First-principles data

According to PBEsol (partly with r2SCAN force constants) + T-matrix and Boltzmann transport, Cu at an interstitial site in cubic BN in F-43m, cubic (q = -1, without phonon-carrier scattering) (remark: the same calculation in r2SCAN missed its lab check on dopants that give free carriers; the defect's scattering is probably a little low; from a small supercell, whose images affect the defect strongly) has a defect density required to reduce the lattice thermal conductivity by 10% at 300 K of 1.6e+18 cm⁻³ and a defect density required to reduce the lattice thermal conductivity by 50% at 300 K of 2.8e+19 cm⁻³.

At the HSE06-D3(BJ)//r2SCAN+rVV10 level, the reaction Ru(tmm)(CO)3 → Ru(tmm)(CO)2* + CO (Ru(tmm)(CO)3 = tricarbonyl(trimethylenemethane)ruthenium) at a full inhibitor layer of 3-hexyne (bound by hexyne + H* → C6H11*; 3.0 per nm²), less one molecule per cell, on hydroxylated m-ZrO2(-111) with 4.5 bridging OH/nm² (simulation cell cross-section 1.33 nm²) (remark: not checked against measurements; the reference layer relaxed to a lower form; the separated products may be too high) shows an energy of the separated products relative to the separated reactants of 1.58 eV.

At the r2SCAN+rVV10 level, the reaction H* + H* → H2(g) (recombinative desorption) at the two atoms of one dimer (Ge-H and Ge-H) on Si(001)-(2×1) with no spectator adsorbates around the reaction site (periodic surface cell, 2.36 nm²) (remark: not checked against measurements; other bonds change too; the surface rearranged as it relaxed) shows an overall reaction energy, products separated of 1.33 eV, a reaction energy to the adsorbed products, before desorption of 1.25 eV and a desorption energy of the gas-phase product of 0.08 eV.

At the rev-vdW-DF2//r2SCAN+rVV10 level, the reaction HfCl3* → HfCl2* + Cl* (further dissociation; following HfCl4 → HfCl3* + Cl*; the grafted Hf is bonded to three O of the surface) on bare wz-ZnO(10-10) surface (periodic surface cell, 1.34 nm²) (remark: not checked against measurements) shows a barrier height of 0.15 eV and a reverse barrier of 0.52 eV.